Calculated properties

Crystal  Case  Functional  Remark  ¹⁷O quadrupolar coupling constant C_Q [MHz]
amorphous InGaZnO4 of low density (5.53 g/cm³)  O atom (bonded to 1 Ga and 2 Zn at 1.85 to 1.97 Å), defect-free, quenched sample 3  r2SCAN with semicore states  such values missed their lab check; a learned potential made the glass  4.89